Calculated properties

CuMoCa₂ (Immm); r2SCAN; theoretical density 3.70 g cm⁻³; energy relative to the most stable decomposition products 62 meV atom⁻¹; crystal binding energy relative to isolated atoms 3.42 eV/atom; DOS at the Fermi level 0.62 per eV per atom
YSe₂F (P2₁); r2SCAN+rVV10; theoretical density 4.98 g cm⁻³; energy relative to the most stable decomposition products 60 meV atom⁻¹; crystal binding energy relative to isolated atoms 5.04 eV/atom
TeO₂ (P2₁/c); r2SCAN+D4; theoretical density 5.59 g cm⁻³; energy relative to the most stable decomposition products 21 meV atom⁻¹; vs measured: TeO2 (tetragonal, P41212): density 5.99 g/cm³ (298 K, X-ray density)
VO₂F (P1); r2SCAN; theoretical density 3.62 g cm⁻³; energy relative to the most stable decomposition products 28 meV atom⁻¹; crystal binding energy relative to isolated atoms 5.43 eV/atom
Ga₄In₅Cs₃ (I4̄m2); r2SCAN+rVV10; theoretical density 5.68 g cm⁻³; energy relative to the most stable decomposition products -1 meV atom⁻¹; crystal binding energy relative to isolated atoms 2.57 eV/atom
GeTaWS₇ (P1̄); r2SCAN+rVV10; theoretical density 5.10 g cm⁻³; energy relative to the most stable decomposition products 61 meV atom⁻¹; crystal binding energy relative to isolated atoms 4.95 eV/atom; DOS at the Fermi level 0.22 per eV per atom
Cr₂Ni₂Se₅ (I4/mmm); r2SCAN+rVV10; theoretical density 6.02 g cm⁻³; energy relative to the most stable decomposition products 251 meV atom⁻¹; crystal binding energy relative to isolated atoms 3.80 eV/atom; DOS at the Fermi level 0.49 per eV per atom
Mo₂ZrO₆ (P2₁/c); r2SCAN; theoretical density 6.09 g cm⁻³; energy relative to the most stable decomposition products 114 meV atom⁻¹; crystal binding energy relative to isolated atoms 6.32 eV/atom
Zn₂GeN₂ (Pc); r2SCAN; theoretical density 5.80 g cm⁻³; energy relative to the most stable decomposition products 156 meV atom⁻¹; crystal binding energy relative to isolated atoms 3.39 eV/atom; DOS at the Fermi level 0.01 per eV per atom
Al₃BC₃ (P6₃/mmc); r2SCAN; theoretical density 2.68 g cm⁻³; energy relative to the most stable decomposition products 6 meV atom⁻¹; crystal binding energy relative to isolated atoms 5.91 eV/atom; vs measured: Al3BC3 (phase not stated): density 2.58 g/cm³ (ceramic)
PtSi₂P₄ (Pna2₁); r2SCAN+rVV10; theoretical density 5.57 g cm⁻³; energy relative to the most stable decomposition products 29 meV atom⁻¹; crystal binding energy relative to isolated atoms 4.69 eV/atom
CoKCsH₃ (P3m1); r2SCAN; theoretical density 2.45 g cm⁻³; energy relative to the most stable decomposition products 105 meV atom⁻¹; DOS at the Fermi level 0.25 per eV per atom
In2AlAsP2 (P2); r2SCAN+rVV10; theoretical density 4.46 g cm⁻³; energy relative to the most stable decomposition products 17 meV atom⁻¹; crystal binding energy relative to isolated atoms 3.66 eV/atom
Au₄Cu₂O₃ (C2); r2SCAN; theoretical density 13.43 g cm⁻³; energy relative to the most stable decomposition products 34 meV atom⁻¹; crystal binding energy relative to isolated atoms 3.69 eV/atom; DOS at the Fermi level 0.26 per eV per atom
ZrCa₃O₅ (P6₃/mmc); r2SCAN; theoretical density 4.19 g cm⁻³; energy relative to the most stable decomposition products 216 meV atom⁻¹; crystal binding energy relative to isolated atoms 6.12 eV/atom
Bi₄GaZn₃Y (Pm); r2SCAN+rVV10; theoretical density 8.58 g cm⁻³; energy relative to the most stable decomposition products 76 meV atom⁻¹; crystal binding energy relative to isolated atoms 2.72 eV/atom; DOS at the Fermi level 0.26 per eV per atom
InSi2Sb (Cc); r2SCAN+rVV10; theoretical density 4.42 g cm⁻³; energy relative to the most stable decomposition products 40 meV atom⁻¹; crystal binding energy relative to isolated atoms 3.83 eV/atom
CaZn2CoTe4 (P3m1); r2SCAN; theoretical density 5.63 g cm⁻³; energy relative to the most stable decomposition products 99 meV atom⁻¹; crystal binding energy relative to isolated atoms 3.05 eV/atom; DOS at the Fermi level 0.15 per eV per atom
Mg3SnP2Se2 (Pmc21); r2SCAN+rVV10; theoretical density 3.37 g cm⁻³; energy relative to the most stable decomposition products 17 meV atom⁻¹; crystal binding energy relative to isolated atoms 3.60 eV/atom
Al₂Au₂Zr (F4̄3m), spin-paired calculation; r2SCAN; theoretical density 10.25 g cm⁻³; crystal binding energy relative to isolated atoms 4.49 eV/atom; DOS at the Fermi level 0.311 per eV per atom
Ag₂NiZr (Pmmm); r2SCAN; theoretical density 8.91 g cm⁻³; energy relative to the most stable decomposition products 28 meV atom⁻¹; crystal binding energy relative to isolated atoms 4.22 eV/atom; DOS at the Fermi level 0.49 per eV per atom
Al₈Fe₃Mn (P4₂/mnm); PBEsol; theoretical density 4.81 g cm⁻³; energy relative to the most stable decomposition products 18 meV atom⁻¹; DOS at the Fermi level 0.27 per eV per atom
LaTi4Pd2 (I41/amd); r2SCAN; theoretical density 6.56 g cm⁻³; energy relative to the most stable decomposition products 40 meV atom⁻¹; crystal binding energy relative to isolated atoms 4.81 eV/atom; DOS at the Fermi level 1.08 per eV per atom
TiPt5Ge (P4/mmm); r2SCAN; theoretical density 16.56 g cm⁻³; crystal binding energy relative to isolated atoms 6.04 eV/atom; DOS at the Fermi level 0.185 per eV per atom
SnTi₂Se₆ (P3̄1m); r2SCAN+rVV10; theoretical density 5.35 g cm⁻³; energy relative to the most stable decomposition products 66 meV atom⁻¹; crystal binding energy relative to isolated atoms 4.23 eV/atom; DOS at the Fermi level 0.19 per eV per atom
NiCuF₈ (C2); r2SCAN; theoretical density 4.09 g cm⁻³; crystal binding energy relative to isolated atoms 2.93 eV/atom
seifertite (SiO₂); r2SCAN; theoretical density 4.35 g cm⁻³; energy relative to the most stable decomposition products 201 meV atom⁻¹; crystal binding energy relative to isolated atoms 6.27 eV/atom; vs measured: density 4.3 g/cm³ (seifertite); SiO2 (quartz, P3121): cohesive energy 434 kcal/mol
Sm2CuO4 (Cmce); r2SCAN+U; theoretical density 7.71 g cm⁻³; energy relative to the most stable decomposition products -11 meV atom⁻¹
Fe₂TaAs₃ (C2/m); r2SCAN+rVV10; theoretical density 9.16 g cm⁻³; energy relative to the most stable decomposition products 142 meV atom⁻¹; crystal binding energy relative to isolated atoms 4.75 eV/atom; DOS at the Fermi level 0.47 per eV per atom
Sn₂O₄Se (P2₁); r2SCAN+rVV10; theoretical density 6.08 g cm⁻³; energy relative to the most stable decomposition products 80 meV atom⁻¹; crystal binding energy relative to isolated atoms 4.60 eV/atom
ordered BaGe₀.₅Si₀.₅P₂ (P1); r2SCAN; theoretical density 3.95 g cm⁻³; energy relative to the most stable decomposition products 123 meV atom⁻¹; crystal binding energy relative to isolated atoms 3.99 eV/atom
WOs₄Mn₃Ba₈O₂₄ (R3̄m); r2SCAN+U; theoretical density 7.94 g cm⁻³; energy relative to the most stable decomposition products -4 meV atom⁻¹